Calculated properties

triclinic CrAuO$_4$ in P$\bar{1}$, no. 2, temperature: 300, mass of: Au, mass: 63.5 / Boltzmann equation in r2SCAN+U, with Au's mass set to 63.5 (remark: without scattering by spins) / lattice thermal conductivity along b at 300 K by the Boltzmann equation in r2SCAN+U, with one element's mass changed 12.37 W/(m K) / lattice thermal conductivity along c at 300 K by the Boltzmann equation in r2SCAN+U, with one element's mass changed 10.86 W/(m K)
monoclinic FeMgGe$_2$O$_6$ in C2/c, no. 15, temperature: 300, mass of: Mg, mass: 65.4 / Boltzmann equation in r2SCAN+U, with Mg's mass set to 65.4 (remark: without scattering by spins) / lattice thermal conductivity along b at 300 K by the Boltzmann equation in r2SCAN+U, with one element's mass changed 7.84 W/(m K) / lattice thermal conductivity along c at 300 K by the Boltzmann equation in r2SCAN+U, with one element's mass changed 11.31 W/(m K)
NiNbO3 in P-1, temperature: 300, mass of: Nb, mass: 180.9 / Boltzmann equation in r2SCAN+U, with Nb's mass set to 180.9 (remark: without scattering by spins) / lattice thermal conductivity along b at 300 K by the Boltzmann equation in r2SCAN+U, with one element's mass changed 8.50 W/(m K) / lattice thermal conductivity along c at 300 K by the Boltzmann equation in r2SCAN+U, with one element's mass changed 8.83 W/(m K)
orthorhombic Cu$_2$CaO$_3$ in Cmmm, no. 65, temperature: 300, mass of: Ca, mass: 87.6 / Boltzmann equation in r2SCAN+U, with Ca's mass set to 87.6 (remark: without scattering by spins) / lattice thermal conductivity along b at 300 K by the Boltzmann equation in r2SCAN+U, with one element's mass changed 4.74 W/(m K) / lattice thermal conductivity along c at 300 K by the Boltzmann equation in r2SCAN+U, with one element's mass changed 3.92 W/(m K)
MnWO4 in P2/c, temperature: 300, mass of: W, mass: 55.0 / Boltzmann equation in r2SCAN+U, with W's mass set to 55 (remark: without scattering by spins) / lattice thermal conductivity along b at 300 K by the Boltzmann equation in r2SCAN+U, with one element's mass changed 4.03 W/(m K) / lattice thermal conductivity along c at 300 K by the Boltzmann equation in r2SCAN+U, with one element's mass changed 9.04 W/(m K)
1T-NiLi$_2$O$_2$, temperature: 300, grain: 50, mass of: Li, mass: 59.0 / Boltzmann equation in r2SCAN+U, with Li's mass set to 59 (remark: without scattering by spins) / lattice thermal conductivity along b at 300 K by the Boltzmann equation in r2SCAN+U, with one element's mass changed 10.97 W/(m K) / lattice thermal conductivity along c at 300 K by the Boltzmann equation in r2SCAN+U, with one element's mass changed 9.96 W/(m K) / mean lattice thermal conductivity in grains of 50 nm at 300 K by the Boltzmann equation in r2SCAN+U, with one element's mass changed 6.24 W/(m K)
monoclinic FeCuAg$_2$O$_4$ in P2/m, no. 10, temperature: 300, mass of: Fe, mass: 127.0 / Boltzmann equation in r2SCAN+U, with Fe's mass set to 127 (remark: without scattering by spins) / lattice thermal conductivity along b at 300 K by the Boltzmann equation in r2SCAN+U, with one element's mass changed 14.76 W/(m K) / lattice thermal conductivity along c at 300 K by the Boltzmann equation in r2SCAN+U, with one element's mass changed 24.28 W/(m K)
orthorhombic GaFeMnO$_4$ in Imma, no. 74, temperature: 300, mass of: Ga, mass: 180.9 / Boltzmann equation in r2SCAN+U, with Ga's mass set to 180.9 (remark: without scattering by spins) / lattice thermal conductivity along b at 300 K by the Boltzmann equation in r2SCAN+U, with one element's mass changed 11.40 W/(m K) / lattice thermal conductivity along c at 300 K by the Boltzmann equation in r2SCAN+U, with one element's mass changed 12.17 W/(m K)
antipovite (Cu$_5$O$_{10}$P$_2$), temperature: 300, mass of: P, mass: 74.9 / Boltzmann equation in r2SCAN+U, with P's mass set to 74.9 (remark: without scattering by spins) / lattice thermal conductivity along b at 300 K by the Boltzmann equation in r2SCAN+U, with one element's mass changed 1.73 W/(m K) / lattice thermal conductivity along c at 300 K by the Boltzmann equation in r2SCAN+U, with one element's mass changed 1.54 W/(m K)
spinel magnesium chromite, temperature: 300, mass of: Mg, mass: 54.9 / Boltzmann equation in r2SCAN+U, with Mg's mass set to 54.9 (remark: without scattering by spins) / lattice thermal conductivity along b at 300 K by the Boltzmann equation in r2SCAN+U, with one element's mass changed 51.63 W/(m K) / lattice thermal conductivity along c at 300 K by the Boltzmann equation in r2SCAN+U, with one element's mass changed 51.63 W/(m K)
cobalt chromite spinel, temperature: 300, mass of: Cr, mass: 69.7 / Boltzmann equation in r2SCAN+U, with Cr's mass set to 69.7 (remark: without scattering by spins) / lattice thermal conductivity along b at 300 K by the Boltzmann equation in r2SCAN+U, with one element's mass changed 53.45 W/(m K) / lattice thermal conductivity along c at 300 K by the Boltzmann equation in r2SCAN+U, with one element's mass changed 53.45 W/(m K)
ilmenite-type manganese titanate, temperature: 300, mass of: Mn, mass: 35.0 / Boltzmann equation in r2SCAN+U, with Mn's mass set to 35 (remark: without scattering by spins) / lattice thermal conductivity along b at 300 K by the Boltzmann equation in r2SCAN+U, with one element's mass changed 9.64 W/(m K) / lattice thermal conductivity along c at 300 K by the Boltzmann equation in r2SCAN+U, with one element's mass changed 7.68 W/(m K)
Ni2GeO4 in Fd-3m, temperature: 300, mass of: Ni, mass: 24.3 / Boltzmann equation in r2SCAN+U, with Ni's mass set to 24.3 (remark: without scattering by spins) / lattice thermal conductivity along b at 300 K by the Boltzmann equation in r2SCAN+U, with one element's mass changed 35.97 W/(m K) / lattice thermal conductivity along c at 300 K by the Boltzmann equation in r2SCAN+U, with one element's mass changed 35.97 W/(m K)
orthorhombic Pt$_3$CoO$_6$ in Cmmm, no. 65, temperature: 300, mass of: Co, mass: 118.0 / Boltzmann equation in r2SCAN+U, with Co's mass set to 118 (remark: without scattering by spins) / lattice thermal conductivity along b at 300 K by the Boltzmann equation in r2SCAN+U, with one element's mass changed 20.00 W/(m K) / lattice thermal conductivity along c at 300 K by the Boltzmann equation in r2SCAN+U, with one element's mass changed 34.25 W/(m K)
tetragonal manganese orthostannate in P4$_3$22, no. 95, temperature: 300, mass of: Sn, mass: 47.9 / Boltzmann equation in r2SCAN+U, with Sn's mass set to 47.9 (remark: without scattering by spins) / lattice thermal conductivity along b at 300 K by the Boltzmann equation in r2SCAN+U, with one element's mass changed 9.60 W/(m K) / lattice thermal conductivity along c at 300 K by the Boltzmann equation in r2SCAN+U, with one element's mass changed 10.52 W/(m K)
BaCu2O3 in Cmmm, temperature: 300, mass of: Ba, mass: 87.6 / Boltzmann equation in r2SCAN+U, with Ba's mass set to 87.6 (remark: without scattering by spins) / lattice thermal conductivity along b at 300 K by the Boltzmann equation in r2SCAN+U, with one element's mass changed 7.79 W/(m K) / lattice thermal conductivity along c at 300 K by the Boltzmann equation in r2SCAN+U, with one element's mass changed 3.76 W/(m K)